The reaction Si-O + HF → Si-F + H-O of one molecule with one Si-O bond in borophosphosilicate glass (Si28B6P4O75, B:P:Si = 3:2:14) (at the bond giving the lowest saddle point located) was studied in r2SCAN+rVV10 (remark: barely checked against measurements; the glass is a bond-switching model; probably about 0.2 eV too low, to judge by coupled cluster on molecules), where its activation barrier (from the molecule's lowest state beside the bond) equals 0.89 eV. Mg6 cluster on H-terminated Si(111) (one H per top Si atom) (lowest-energy flat-lying configuration) was studied in r2SCAN+rVV10, where its shortest Mg-Mg distance within the cluster equals 3.06 Å, its shortest distance to a surface H atom equals 2.39 Å, its net Bader charge on the cluster equals 1.02 e, its net Hirshfeld spin moment on the cluster equals 0.0 μB and its adhesion energy against the free cluster frozen in this shape (positive if bound) equals 1.38 eV. Within a collision-limit estimate on CCSD(T)//PBE0-D3(BJ), the gas-phase reaction AgCl(PMe3) → AgCl + PMe3 (remark: not checked against measurements) is found to have a log10 of an upper bound on the high-pressure rate constant in s⁻¹ (200 °C) of -2.6, a log10 of an upper bound on the high-pressure rate constant in s⁻¹ (300 °C) of 1.0 and a log10 of an upper bound on the high-pressure rate constant in s⁻¹ (400 °C) of 3.4. Within LDA, wurtzite-type AlN with dysprosium substituted on 4.17% of the cation sites (zero external stress, random alloy modelled by one Al46Dy2N48 SQS, no domain walls) (remark: not checked against measurements) is found to have a piezoelectric constant e33 of 1.70 C/m², a piezoelectric constant e31 of -0.68 C/m², a piezoelectric constant e15 of -0.38 C/m² and a piezoelectric constant e31,f of a clamped film of -1.26 C/m². Within HISS, O_i defect in amorphous In-Ga-Zn oxide, cation ratio In:Ga:Zn = 3:1:1 (peroxide-type site, coordination in charge state 0: O_a (Ga 1.97 Å, In 2.19 Å), O_b (Zn 2.01 Å, In 2.20 Å)) (remark: a learned potential made the glass; not checked against measurements, and a related check on crystals missed; a single hole may be bound too weakly; one site in one model; a lower form of another sort isn't counted) is found to have an effective correlation energy U of -1.51 eV. Within RPBE-D3//r2SCAN+rVV10, HF adsorbed on bare anatase TiO2(001) (coverage 0.78 per nm², reacted: split into F (on Ti) and H (on O), 1 F-H bond opened) (remark: not checked against measurements; the real surface's reconstruction is left out) is found to have a reactive adsorption energy from the gas (negative if exothermic) of -2.25 eV. the MoF6 + Zn → MoF5 + ZnF reaction with all species adsorbed on Mo(110) was studied in harmonic transition-state theory on rev-vdW-DF2 (remark: this method missed its lab check on barriers; only an estimate, as no saddle converged; further bonds break past the saddle), where its log10 of the backward rate constant in s⁻¹ (300 °C, per site at unit coverages) equals -4.5. Within scalar-relativistic r2SCAN, a two-atom system of uncharged Co and Pd in free space (minimum-energy electronic state among those found) is found to have a highest occupied orbital energy (0.7 Å apart) of -4.53 eV, a highest occupied orbital energy (0.8 Å apart) of -4.60 eV, a highest occupied orbital energy (0.9 Å apart) of -4.69 eV, a highest occupied orbital energy (1 Å apart) of -4.65 eV, a highest occupied orbital energy (1.1 Å apart) of -4.42 eV and a highest occupied orbital energy (1.2 Å apart) of -4.22 eV. gaseous HfCp(NH2)⁺ (doublet, cation of: amido(cyclopentadienyl)hafnium) was studied in ωB97X-D3(BJ), where its zero-point energy equals 2.974 eV. Within RPBE//rev-vdW-DF2, the reaction SiCl(CH3)3* → SiCl(CH3)2* + CH3* on Ru(0001) (remark: only an estimate, as no saddle converged; further bonds break past the saddle; the reactant is unbound in this method, so this means little) is found to have an activation barrier from the adsorbed reactant of 1.48 eV. Interstitial C in wurtzite AlN [P63mc] (net spin 2 μB at charge 0 and 1 μB at charge -1, in a metastable form at charge 0) was studied in r²SCAN (remark: the spin is unsure; such barriers missed their lab check, and real ones can be far lower), where its classical capture barrier from the configuration-coordinate curves (electron capture at charge 0) equals 0.11 eV, its Marcus capture barrier (electron capture at charge 0) equals 0.13 eV, its classical capture barrier from the configuration-coordinate curves (hole capture at charge -1) equals 1.95 eV and its Marcus capture barrier (hole capture at charge -1) equals 0.92 eV. Within r2SCAN-D4//ωB97X-D3(BJ), the gas-phase dissociative electron attachment e⁻ + Mo(iPrCp)2H2 → Mo(iPrCp)H2 + iPrCp⁻ (remark: not checked against measurements) is found to have a thermochemical threshold energy at 0 K of 3.14 eV. Within transition-state theory on ωB97M-V//PBE0-D3(BJ), the gas-phase reaction Hf(tBu)(OMe)3 → HfH(OMe)3 + Me2C=CH2 (remark: not checked against measurements) is found to have a log10 of the high-pressure rate constant in s⁻¹ (200 °C) of -3.7, a log10 of the high-pressure rate constant in s⁻¹ (300 °C) of -0.7 and a log10 of the high-pressure rate constant in s⁻¹ (400 °C) of 1.4. Within scalar-relativistic r2SCAN, a two-atom system of uncharged Ca and Sn in free space (lowest electronic state found, relative to the separated-atom limit) (remark: not checked against measurements) is found to have an interaction energy (0.6 Å apart) of 1013.9 eV, an interaction energy (0.7 Å apart) of 592.4 eV, an interaction energy (0.8 Å apart) of 365.3 eV, an interaction energy (0.9 Å apart) of 237.6 eV, an interaction energy (1 Å apart) of 160.2 eV and an interaction energy (1.1 Å apart) of 110.0 eV. Within DD-PBE0, H_i defect in amorphous In-Ga-Zn oxide, cation ratio In:Ga:Zn = 5:1:3 (realization no. 6 of the 168-atom cell) (remark: a learned potential made the glass; the activation energy is too high, to judge by measurements) is found to have a long-range migration barrier from the deepest site (charge +1) of 1.53 eV. An O atom (bonded to 2 In, 1 Ga and 1 Zn; 2.40 Å from the defect) at an O vacancy holding one H (charge +1; as H on metal; the missing O was bonded to 2 In, 1 Ga and 1 Zn; nearest metals Ga at 1.8 Å, Zn at 2.0 Å, In at 2.5 Å, In at 3.1 Å and In at 3.7 Å) in low-density a-InGaZnO4 model with ρ = 5.24 g·cm⁻³ was studied in r²SCAN (remark: not checked against measurements; a learned potential made the glass; without the cell's charged background, about 0.2 eV higher per unit of positive charge; with the core hole its sign may differ), where its initial-state O 1s binding-energy shift (relative to its element's mean in the defect-free film) equals 0.73 eV and its initial-state O 1s binding-energy shift (relative to the same atom without the defect) equals 0.47 eV.